First-principles data

When an ordered monolayer of the amine C8H19N (R-NH2 → RNH2*, R = octyl) on bare rutile SnO2(110) is calculated with rev-vdW-DF2 (remark: not checked against measurements; sensitive to the slab's thickness; a small difference, which magnifies errors), the reaction energy per added molecule (on going from 2.33 to 3.11 per nm², negative if favourable) is -1.8 eV. When an ordered monolayer of the thiol C10H5F17S (R-SH → RS* + ½ H2, R = 1H,1H,2H,2H-perfluorodecyl) on adsorbate-free Cu(110) surface is calculated with r²SCAN+rVV10 on rev-vdW-DF2 geometries (remark: not checked against measurements; without the metal adatoms that real thiolates bind; a thicker slab binds a little more weakly; a small difference, which magnifies errors), the reaction energy per added molecule (on going from 2.79 to 3.19 per nm², negative if favourable) is -2.1 eV and the reaction energy per added molecule (on going from 3.19 to 3.72 per nm², negative if favourable) is -1.9 eV. We ran r²SCAN+rVV10 on rev-vdW-DF2 geometries on an ordered monolayer of the phosphonic acid C18H39O3P (R-PO(OH)2 → RPO3H* + H*, R = octadecyl, H* on a surface anion) on β-Ga$_2$O$_3$, clean (010) surface (remark: not checked against measurements; the uncoated surface has a lower, rebuilt form; a small difference, which magnifies errors; at one density or more, protons moved, so the layer isn't quite the equation's product; at one density or more, includes a rearrangement of the surface) and found that its reaction energy per added molecule (on going from 1.46 to 2.91 per nm², negative if favourable) is -5.3 eV and its reaction energy per added molecule (on going from 2.91 to 4.37 per nm², negative if favourable) is -3.8 eV. When an ordered monolayer of the phosphonic acid C18H39O3P (R-PO(OH)2 → RPO3* + H2, R = octadecyl) on adsorbate-free Ir(111) surface is calculated with r²SCAN+rVV10 on rev-vdW-DF2 geometries (remark: not checked against measurements; a thicker slab probably binds a little more strongly; a small difference, which magnifies errors), the reaction energy per added molecule (on going from 3.93 to 4.49 per nm², negative if favourable) is -3.4 eV and the reaction energy per added molecule (on going from 4.49 to 5.24 per nm², negative if favourable) is -1.4 eV. When an ordered monolayer of the thiol C10H5F17S (R-SH → RS* + H*, R = 1H,1H,2H,2H-perfluorodecyl, H* on a surface anion) on clean AlN(10$\bar{1}$0) surface is calculated with BEEF-vdW on rev-vdW-DF2 geometries (remark: not checked against measurements; a small difference, which magnifies errors; at one density or more, a packing with broken molecules is lower, so the layer may not last), the reaction energy per added molecule (on going from 2.16 to 2.59 per nm², negative if favourable) is -3.5 eV and the reaction energy per added molecule (on going from 2.59 to 3.24 per nm², negative if favourable) is -4.9 eV.